Relaxed structures from a DFT study of the reaction P2(g) → P2* (adsorption of a growth species) on clean GaAs(001)-c(4×4)α

They can include metastable forms and reference structures, such as a clean host or a free molecule. Learned potentials proposed many of the starting structures, and made any amorphous part.

A slab (As35Ga27H12P2), relaxed in r2SCAN+rVV10 with the first 28 atoms held:
76
Lattice="11.2954 0 0 0 11.2954 0 0 0 25" pbc="T T F"
H 0.589 0.589 6
H 6.237 0.589 6
H 2.235 2.235 6
H 7.882 2.235 6
H 5.058 5.058 6
H 10.706 5.058 6
H 0.589 6.237 6
H 6.237 6.237 6
H 2.235 7.882 6
H 7.882 7.882 6
H 5.058 10.706 6
H 10.706 10.706 6
As 1.412 1.412 6.994
As 7.06 1.412 6.994
As 4.236 4.236 6.994
As 9.883 4.236 6.994
As 1.412 7.06 6.994
As 7.06 7.06 6.994
As 4.236 9.883 6.994
As 9.883 9.883 6.994
Ga 2.824 0 8.406
Ga 8.472 0 8.406
Ga 0 2.824 8.406
Ga 5.648 2.824 8.406
Ga 2.824 5.648 8.406
Ga 8.472 5.648 8.406
Ga 0 8.472 8.406
Ga 5.648 8.472 8.406
As 9.871 1.437 9.824
As 4.237 1.454 9.818
As 1.458 4.229 9.824
As 7.11 4.196 9.809
As 4.205 7.103 9.804
As 9.883 7.105 9.825
As 1.428 9.886 9.804
As 7.105 9.887 9.834
Ga 5.634 5.624 11.135
Ga 0.01 0.012 11.227
Ga 5.704 0.068 11.221
Ga 0.048 5.694 11.209
Ga 2.878 8.571 11.234
Ga 2.91 2.895 11.266
Ga 8.549 2.873 11.285
Ga 8.598 8.593 11.274
As 7.098 7.062 12.454
As 1.48 1.427 12.591
As 1.44 7.168 12.624
As 4.241 10.011 12.627
As 7.092 1.487 12.706
As 10.035 4.223 12.66
As 4.286 4.294 12.707
As 9.959 9.972 12.788
Ga 5.656 8.452 13.808
Ga 8.475 5.637 13.854
Ga 2.794 5.716 14.029
Ga 2.769 0.051 14.13
Ga 0.127 2.73 14.12
Ga 8.635 0.258 14.189
Ga 5.647 2.868 14.18
Ga 0.235 8.643 14.193
As 9.847 7.077 15.3
As 7.103 9.813 15.262
As 4.321 7.107 15.429
As 1.48 4.316 15.514
As 7.159 4.305 15.53
As 4.346 1.297 15.614
As 10.166 1.371 15.75
As 1.386 10.123 15.769
Ga 9.371 3.582 16.192
Ga 6.5 6.498 16.215
Ga 3.584 9.268 16.167
As 10.882 5.424 16.81
As 8.198 8.194 16.799
As 5.472 10.718 16.844
P 3.328 4.085 16.932
P 3.578 2.135 17.598

A slab (As35Ga27H12P2), relaxed in r2SCAN+rVV10 with the first 28 atoms held:
76
Lattice="11.2954 0 0 0 11.2954 0 0 0 25" pbc="T T F"
H 0.589 0.589 6
H 6.237 0.589 6
H 2.235 2.235 6
H 7.882 2.235 6
H 5.058 5.058 6
H 10.706 5.058 6
H 0.589 6.237 6
H 6.237 6.237 6
H 2.235 7.882 6
H 7.882 7.882 6
H 5.058 10.706 6
H 10.706 10.706 6
As 1.412 1.412 6.994
As 7.06 1.412 6.994
As 4.236 4.236 6.994
As 9.883 4.236 6.994
As 1.412 7.06 6.994
As 7.06 7.06 6.994
As 4.236 9.883 6.994
As 9.883 9.883 6.994
Ga 2.824 0 8.406
Ga 8.472 0 8.406
Ga 0 2.824 8.406
Ga 5.648 2.824 8.406
Ga 2.824 5.648 8.406
Ga 8.472 5.648 8.406
Ga 0 8.472 8.406
Ga 5.648 8.472 8.406
As 9.879 1.428 9.806
As 4.225 1.464 9.825
As 1.466 4.232 9.812
As 7.088 4.21 9.813
As 4.212 7.094 9.821
As 9.881 7.115 9.82
As 1.434 9.879 9.819
As 7.099 9.884 9.81
Ga 0.025 0.035 11.232
Ga 5.675 0.027 11.199
Ga 8.549 2.865 11.244
Ga 5.614 5.61 11.195
Ga 0.079 5.719 11.186
Ga 2.893 2.905 11.289
Ga 2.874 8.55 11.269
Ga 8.578 8.598 11.262
As 7.079 7.092 12.461
As 1.435 1.478 12.617
As 7.097 1.452 12.625
As 10.011 4.268 12.561
As 1.465 7.126 12.675
As 4.239 9.996 12.651
As 4.256 4.279 12.775
As 9.966 9.966 12.761
Ga 8.486 5.644 13.799
Ga 5.629 8.415 13.874
Ga 2.822 0.144 14.12
Ga 8.544 0.149 14.138
Ga 5.63 2.711 14.129
Ga 0.119 2.923 14.095
Ga 2.75 5.673 14.197
Ga 0.215 8.629 14.182
As 7.144 4.316 15.286
As 9.831 7.078 15.268
As 7.054 9.797 15.302
As 9.83 1.734 15.515
As 4.359 7.094 15.524
As 4.214 1.453 15.672
As 1.429 4.24 15.686
As 1.351 10.182 15.689
Ga 3.534 9.292 16.152
Ga 6.442 6.268 16.645
Ga 9.065 3.745 16.704
As 10.932 5.479 16.827
As 8.168 8.146 16.795
As 5.369 10.872 16.798
P 8.003 4.002 18.876
P 6.526 5.334 18.863

A slab (As35Ga27H12P2), relaxed in r2SCAN+rVV10 with the first 28 atoms held:
76
Lattice="11.2954 0 0 0 11.2954 0 0 0 25" pbc="T T F"
H 0.589 0.589 6
H 6.237 0.589 6
H 2.235 2.235 6
H 7.882 2.235 6
H 5.058 5.058 6
H 10.706 5.058 6
H 0.589 6.237 6
H 6.237 6.237 6
H 2.235 7.882 6
H 7.882 7.882 6
H 5.058 10.706 6
H 10.706 10.706 6
As 1.412 1.412 6.994
As 7.06 1.412 6.994
As 4.236 4.236 6.994
As 9.883 4.236 6.994
As 1.412 7.06 6.994
As 7.06 7.06 6.994
As 4.236 9.883 6.994
As 9.883 9.883 6.994
Ga 2.824 0 8.406
Ga 8.472 0 8.406
Ga 0 2.824 8.406
Ga 5.648 2.824 8.406
Ga 2.824 5.648 8.406
Ga 8.472 5.648 8.406
Ga 0 8.472 8.406
Ga 5.648 8.472 8.406
As 9.872 1.441 9.812
As 4.229 1.465 9.809
As 1.46 4.237 9.828
As 7.092 4.211 9.817
As 4.207 7.095 9.818
As 9.887 7.095 9.82
As 1.435 9.877 9.814
As 7.106 9.883 9.823
Ga 0.03 0.042 11.212
Ga 5.682 0.054 11.189
Ga 5.625 5.629 11.188
Ga 0.044 5.691 11.223
Ga 2.931 2.922 11.271
Ga 8.551 2.883 11.256
Ga 2.87 8.545 11.26
Ga 8.585 8.57 11.255
As 7.103 7.067 12.491
As 1.494 1.467 12.574
As 7.088 1.479 12.637
As 4.235 10.014 12.618
As 10.006 4.225 12.654
As 1.45 7.127 12.675
As 9.989 9.942 12.724
As 4.287 4.288 12.783
Ga 5.641 8.467 13.818
Ga 8.486 5.631 13.896
Ga 8.563 0.134 14.041
Ga 2.861 0.167 14.105
Ga 0.255 2.904 14.085
Ga 5.666 2.772 14.184
Ga 2.727 5.645 14.155
Ga 0.248 8.666 14.183
As 9.861 7.117 15.278
As 7.063 9.85 15.275
As 9.876 1.665 15.409
As 7.156 4.342 15.541
As 4.26 7.188 15.475
As 4.225 1.483 15.675
As 1.458 4.252 15.721
As 1.37 10.239 15.686
Ga 6.453 6.527 16.188
Ga 3.547 9.398 16.157
Ga 9.209 3.666 16.72
As 10.925 5.512 16.838
As 8.184 8.214 16.79
As 5.409 10.925 16.808
P 10.145 0.794 17.577
P 9.395 2.339 18.671

A slab (As35Ga27H12P2), relaxed in r2SCAN+rVV10 with the first 28 atoms held:
76
Lattice="11.2954 0 0 0 11.2954 0 0 0 25" pbc="T T F"
H 0.589 0.589 6
H 6.237 0.589 6
H 2.235 2.235 6
H 7.882 2.235 6
H 5.058 5.058 6
H 10.706 5.058 6
H 0.589 6.237 6
H 6.237 6.237 6
H 2.235 7.882 6
H 7.882 7.882 6
H 5.058 10.706 6
H 10.706 10.706 6
As 1.412 1.412 6.994
As 7.06 1.412 6.994
As 4.236 4.236 6.994
As 9.883 4.236 6.994
As 1.412 7.06 6.994
As 7.06 7.06 6.994
As 4.236 9.883 6.994
As 9.883 9.883 6.994
Ga 2.824 0 8.406
Ga 8.472 0 8.406
Ga 0 2.824 8.406
Ga 5.648 2.824 8.406
Ga 2.824 5.648 8.406
Ga 8.472 5.648 8.406
Ga 0 8.472 8.406
Ga 5.648 8.472 8.406
As 9.877 1.435 9.816
As 4.231 1.463 9.815
As 1.464 4.231 9.815
As 7.102 4.199 9.823
As 4.198 7.103 9.823
As 9.885 7.103 9.815
As 1.435 9.875 9.817
As 7.103 9.885 9.815
Ga 0.01 0.009 11.223
Ga 5.694 0.056 11.195
Ga 5.625 5.626 11.168
Ga 0.057 5.695 11.194
Ga 8.594 8.594 11.246
Ga 2.91 2.909 11.27
Ga 8.565 2.874 11.278
Ga 2.873 8.565 11.282
As 7.096 7.097 12.439
As 1.455 1.457 12.578
As 10.039 4.248 12.639
As 4.247 10.041 12.644
As 7.14 1.419 12.656
As 1.421 7.137 12.661
As 4.276 4.277 12.754
As 9.953 9.952 12.773
Ga 8.484 5.682 13.81
Ga 5.68 8.481 13.814
Ga 2.771 0.126 14.122
Ga 0.123 2.777 14.118
Ga 5.712 2.77 14.098
Ga 2.764 5.703 14.107
Ga 8.637 0.199 14.203
Ga 0.199 8.637 14.204
As 7.173 4.321 15.345
As 9.79 7.073 15.349
As 7.074 9.789 15.349
As 4.322 7.166 15.351
As 4.263 1.475 15.601
As 1.47 4.25 15.606
As 10.17 1.355 15.724
As 1.356 10.169 15.728
Ga 9.301 3.53 16.122
Ga 3.533 9.298 16.121
Ga 6.212 6.204 16.554
As 10.873 5.346 16.82
As 5.349 10.873 16.82
As 8.033 8.031 16.898
P 3.519 3.473 17.547
P 4.842 4.841 18.085

A slab (As35Ga27H12P2), relaxed in r2SCAN+rVV10 with the first 28 atoms held:
76
Lattice="11.2954 0 0 0 11.2954 0 0 0 25" pbc="T T F"
H 0.589 0.589 6
H 6.237 0.589 6
H 2.235 2.235 6
H 7.882 2.235 6
H 5.058 5.058 6
H 10.706 5.058 6
H 0.589 6.237 6
H 6.237 6.237 6
H 2.235 7.882 6
H 7.882 7.882 6
H 5.058 10.706 6
H 10.706 10.706 6
As 1.412 1.412 6.994
As 7.06 1.412 6.994
As 4.236 4.236 6.994
As 9.883 4.236 6.994
As 1.412 7.06 6.994
As 7.06 7.06 6.994
As 4.236 9.883 6.994
As 9.883 9.883 6.994
Ga 2.824 0 8.406
Ga 8.472 0 8.406
Ga 0 2.824 8.406
Ga 5.648 2.824 8.406
Ga 2.824 5.648 8.406
Ga 8.472 5.648 8.406
Ga 0 8.472 8.406
Ga 5.648 8.472 8.406
As 9.874 1.438 9.817
As 4.233 1.457 9.823
As 1.461 4.232 9.819
As 7.098 4.202 9.814
As 4.205 7.096 9.811
As 9.883 7.104 9.816
As 1.439 9.877 9.816
As 7.102 9.889 9.824
Ga 0.026 0.026 11.222
Ga 5.702 0.059 11.219
Ga 5.607 5.607 11.163
Ga 0.045 5.693 11.201
Ga 2.903 2.901 11.274
Ga 8.557 2.886 11.269
Ga 2.887 8.554 11.259
Ga 8.603 8.604 11.25
As 7.101 7.062 12.428
As 1.46 1.462 12.596
As 10.019 4.246 12.642
As 1.443 7.137 12.637
As 7.123 1.472 12.673
As 4.236 10.014 12.655
As 4.271 4.269 12.759
As 9.967 9.972 12.762
Ga 8.464 5.662 13.844
Ga 5.792 8.543 13.777
Ga 2.829 0.173 14.141
Ga 0.16 2.847 14.125
Ga 2.71 5.65 14.094
Ga 8.676 0.274 14.16
Ga 5.645 2.748 14.164
Ga 0.243 8.653 14.161
As 9.855 7.101 15.263
As 7.139 9.862 15.302
As 7.133 4.354 15.444
As 4.375 7.099 15.372
As 10.186 1.405 15.712
As 4.231 1.463 15.698
As 1.478 4.251 15.675
As 1.384 10.162 15.709
Ga 9.31 3.581 16.132
Ga 3.574 9.316 16.055
Ga 6.518 6.404 16.652
As 10.883 5.413 16.787
As 8.246 8.223 16.804
As 5.398 10.852 16.787
P 3.791 6.318 17.663
P 5.461 5.905 18.697

A slab (As35Ga27H12P2), relaxed in r2SCAN+rVV10 with the first 28 atoms held:
76
Lattice="11.2954 0 0 0 11.2954 0 0 0 25" pbc="T T F"
H 0.589 0.589 6
H 6.237 0.589 6
H 2.235 2.235 6
H 7.882 2.235 6
H 5.058 5.058 6
H 10.706 5.058 6
H 0.589 6.237 6
H 6.237 6.237 6
H 2.235 7.882 6
H 7.882 7.882 6
H 5.058 10.706 6
H 10.706 10.706 6
As 1.412 1.412 6.994
As 7.06 1.412 6.994
As 4.236 4.236 6.994
As 9.883 4.236 6.994
As 1.412 7.06 6.994
As 7.06 7.06 6.994
As 4.236 9.883 6.994
As 9.883 9.883 6.994
Ga 2.824 0 8.406
Ga 8.472 0 8.406
Ga 0 2.824 8.406
Ga 5.648 2.824 8.406
Ga 2.824 5.648 8.406
Ga 8.472 5.648 8.406
Ga 0 8.472 8.406
Ga 5.648 8.472 8.406
As 9.87 1.444 9.828
As 4.233 1.456 9.819
As 1.456 4.231 9.818
As 7.119 4.189 9.829
As 4.205 7.093 9.811
As 9.878 7.105 9.803
As 1.425 9.898 9.81
As 7.101 9.89 9.821
Ga 0.01 0.032 11.24
Ga 5.703 0.061 11.218
Ga 5.619 5.602 11.156
Ga 0.02 5.682 11.186
Ga 2.884 8.58 11.228
Ga 8.609 8.605 11.239
Ga 2.906 2.903 11.264
Ga 8.57 2.872 11.323
As 7.139 7.05 12.403
As 1.489 1.443 12.607
As 1.363 7.204 12.567
As 4.26 9.99 12.633
As 7.103 1.46 12.71
As 10.067 4.236 12.711
As 4.277 4.257 12.742
As 9.939 9.98 12.776
Ga 5.829 8.517 13.757
Ga 8.456 5.652 13.859
Ga 2.745 5.779 13.915
Ga 2.839 0.106 14.131
Ga 8.642 0.244 14.216
Ga 0.174 2.734 14.193
Ga 5.61 2.729 14.21
Ga 0.189 8.662 14.196
As 4.245 7.24 15.18
As 9.762 7.107 15.335
As 7.087 4.34 15.433
As 7.108 9.816 15.355
As 1.49 4.487 15.576
As 4.207 1.4 15.721
As 1.311 10.2 15.716
As 10.149 1.409 15.79
Ga 9.271 3.604 16.149
Ga 3.487 9.328 16.109
Ga 6.234 6.313 16.581
As 10.805 5.448 16.838
As 5.361 10.788 16.828
P 3.338 4.169 16.949
As 8.064 8.098 16.876
P 3.991 6.165 17.404

A slab (As35Ga27H12P2), relaxed in r2SCAN+rVV10 with the first 28 atoms held:
76
Lattice="11.2954 0 0 0 11.2954 0 0 0 25" pbc="T T F"
H 0.589 0.589 6
H 6.237 0.589 6
H 2.235 2.235 6
H 7.882 2.235 6
H 5.058 5.058 6
H 10.706 5.058 6
H 0.589 6.237 6
H 6.237 6.237 6
H 2.235 7.882 6
H 7.882 7.882 6
H 5.058 10.706 6
H 10.706 10.706 6
As 1.412 1.412 6.994
As 7.06 1.412 6.994
As 4.236 4.236 6.994
As 9.883 4.236 6.994
As 1.412 7.06 6.994
As 7.06 7.06 6.994
As 4.236 9.883 6.994
As 9.883 9.883 6.994
Ga 2.824 0 8.406
Ga 8.472 0 8.406
Ga 0 2.824 8.406
Ga 5.648 2.824 8.406
Ga 2.824 5.648 8.406
Ga 8.472 5.648 8.406
Ga 0 8.472 8.406
Ga 5.648 8.472 8.406
As 9.877 1.439 9.815
As 4.231 1.461 9.82
As 1.457 4.233 9.822
As 7.096 4.205 9.811
As 4.202 7.099 9.814
As 9.889 7.102 9.824
As 1.438 9.874 9.817
As 7.104 9.883 9.815
Ga 0.026 0.026 11.222
Ga 5.693 0.044 11.201
Ga 5.608 5.607 11.163
Ga 0.059 5.702 11.219
Ga 2.9 2.903 11.274
Ga 8.554 2.888 11.258
Ga 2.886 8.557 11.269
Ga 8.604 8.603 11.251
As 7.061 7.102 12.429
As 7.137 1.443 12.636
As 1.462 1.459 12.597
As 4.246 10.018 12.642
As 10.014 4.236 12.655
As 1.472 7.123 12.673
As 4.268 4.272 12.758
As 9.972 9.968 12.762
Ga 8.544 5.792 13.775
Ga 5.662 8.464 13.846
Ga 2.848 0.16 14.126
Ga 5.65 2.71 14.093
Ga 0.173 2.829 14.141
Ga 8.653 0.245 14.161
Ga 2.748 5.644 14.163
Ga 0.274 8.676 14.16
As 9.864 7.14 15.3
As 7.101 9.856 15.263
As 7.1 4.377 15.369
As 4.354 7.132 15.446
As 10.161 1.386 15.709
As 4.251 1.478 15.676
As 1.463 4.231 15.698
As 1.406 10.186 15.711
Ga 9.317 3.577 16.055
Ga 3.581 9.309 16.133
Ga 6.407 6.518 16.648
As 10.854 5.4 16.787
As 8.225 8.245 16.802
As 5.413 10.883 16.788
P 6.33 3.797 17.664
P 5.92 5.467 18.699
